First-principles data

| crystal | space group | case | theory | E<sub>vac</sub> − E<sub>CBM</sub> [eV] | observed |
|---|---|---|---|---|---|
| SrHSBr | P63mc | (11-20) surface, 9.3 Å film | r²SCAN | 1.97 | - |
| SrH4N2 | I41/amd | (001) surface, 10.9 Å film | GGA-PBEsol | 1.81 | - |
| (101) Rb<sub>2</sub>OsO<sub>4</sub> surface | I-42m | slab thickness = 15.2 Å | r²SCAN | 2.71 | - |
| (11-20) KBaSb surface | P6<sub>3</sub>/mmc | slab thickness = 11.9 Å | GGA-PBEsol | 2.38 | - |
| (001) RbBeF<sub>3</sub> surface | P2<sub>1</sub>2<sub>1</sub>2<sub>1</sub> | slab thickness = 18.8 Å | DFT-LDA | 1.13 | - |
| (110) BaVS<sub>3</sub> surface | C222<sub>1</sub> | slab thickness = 5.7 Å | HSE | 2.76 | - |
| YTaN2O | Pmc21 | (010) surface, 18.4 Å film | DFT-LDA | 3.21 | - |
| BaPb4Se5 | Immm | (010) surface, 12.4 Å film | BEEF-vdW | 3.20 | - |
| (010) ordered Ga<sub>0.75</sub>Al<sub>0.25</sub>As<sub>0.5</sub>Sb<sub>0.5</sub> surface | Cm | slab thickness = 8.4 Å | HSE | 3.77 | - |
| AsO2 | Pnma | sheet, 2 layers | rev-vdW-DF2 | 5.64 | - |
| zinc-blende CdSe | F-43m | (110) surface, 8.6 Å film | GGA-PBEsol | 4.35 | CdSe (hexagonal, P63mc): electron affinity = 4.95 eV |
| (10-10) NaLi<sub>2</sub>LaP<sub>2</sub> surface | P-3m1 | slab thickness = 11.1 Å | MS1 | 3.00 | - |
| (11-20) ordered Ga<sub>0.75</sub>Al<sub>0.25</sub>P<sub>0.25</sub>As<sub>0.75</sub> surface | P3m1 | slab thickness = 5.9 Å | HISS+SOC | 4.32 | - |
| Cd3STe2 | Imm2 | (100) surface, 11.1 Å film | HISS+SOC | 3.74 | - |
| (010) La<sub>4</sub>N<sub>2</sub>O<sub>3</sub> surface | C2/m | slab thickness = 3.7 Å | GGA-PBEsol | 1.47 | - |
| HgZnSe2 | I-42d | (110) surface, 10.4 Å film | HSE | 4.28 | - |